We ran HSE06 on GaGeP (P3m1) (+3% [0001]/[11-20] shear strain) and found that its theoretical band gap is 1.32 eV.